Computed values

Formula & Space group & Case & Method & Remark & Result \\
\hline
HfV3C4 & R-3m & neutral Hf-on-V antisite (site 2 of 2), 32-atom cell & HSE & - & N(E) within ~0.4 eV of E_F 0.332 states/eV per atom \\
Ti2W3C2N3 & P3m1 & - & r2SCAN+rVV10 & - & N(E) within ~0.4 eV of E_F 0.297 states/eV per atom; near-E_F spin polarization -10.94 %; maximum local spin moment 0.525 μ_B \\
Ag3Cu4 & R3 & Va_Cu[0] (site 2 of 2), supercell of 28 atoms & HSE & - & N(E) within ~0.4 eV of E_F 0.232 states/eV per atom \\
Au2Cu2Sn & I4mm & - & LDA & - & N(E) within ~0.4 eV of E_F 0.288 states/eV per atom \\
L12 VPd3 & - & Mo_V, Mo doping level: 11.1% & GGA-PBEsol & doubtful: the average over energy may be far from the value at the Fermi level itself, and can even change the other way & N(E) within ~0.4 eV of E_F 0.997 states/eV per atom; near-E_F spin polarization 74.43 % \\
V15Pt & Pm-3m & H_i[0], supercell of 32 atoms & rMS-RPBEl & - & N(E) within ~0.4 eV of E_F 1.261 states/eV per atom \\
TiV2WSi2 & Pm & - & LDA & - & N(E) within ~0.4 eV of E_F 0.735 states/eV per atom \\
Ti4VC2N3 & R3m & - & LDA & - & N(E) within ~0.4 eV of E_F 0.405 states/eV per atom \\
Ba3Ru2NiO9 & P-3m1 & Mn_Ru, 1 out of 4 & r²SCAN & not the ground state & N(E) within ~0.4 eV of E_F 0.297 states/eV per atom; near-E_F spin polarization 80.35 %; net spin magnetization integrated over the cell 15 μ_B; maximum local spin moment 2.862 μ_B \\
Y3Ir2Pd & Cmmm & - & HSE03 & - & N(E) within ~0.4 eV of E_F 0.383 states/eV per atom \\
TiPt3Te8 & P-3m1 & Sb_Pt (site 1 of 2), 1 out of 12 & optB88-vdW & - & N(E) within ~0.4 eV of E_F 0.472 states/eV per atom \\
SrSi2 & R-3m & neutral Sr vacancy, 24-atom cell & GGA-PBEsol & - & N(E) within ~0.4 eV of E_F 0.266 states/eV per atom \\